Calculations on positive charge carriers (holes) in Cu2ZnGeSe2S2 in Pmn21 with r2SCAN + SOC (remark: The undoped crystal's own electrons and holes change the coefficient by 10 μV/K or more up to 10¹⁸ per cm³ at 600 K and up to 10¹⁹ at 900 K, and the second set's often at heavier doping and lower temperature too. Those values, of which some even have their sign reversed, hang on the gap, and on giving electrons and holes the same relaxation time. r2SCAN usually makes a gap too narrow. HSE06 gives these bands a gap of 1.45 eV) yield a Seebeck coefficient at 300 K (doping 1e+18 per cm³) of 468 μV/K, a Seebeck coefficient at 300 K (doping 1e+19 per cm³) of 275 μV/K, a Seebeck coefficient at 300 K (doping 1e+20 per cm³) of 114 μV/K and a Seebeck coefficient at 300 K (doping 1e+21 per cm³) of 55 μV/K.

Calculations on holes in Zr3N4 in Pnma with r2SCAN + SOC yield a Seebeck coefficient at 300 K (doping 1e+18 per cm³) of 475 μV/K, a Seebeck coefficient at 300 K (doping 1e+19 per cm³) of 281 μV/K, a Seebeck coefficient at 300 K (doping 1e+20 per cm³) of 118 μV/K and a Seebeck coefficient at 300 K (doping 1e+21 per cm³) of 48 μV/K.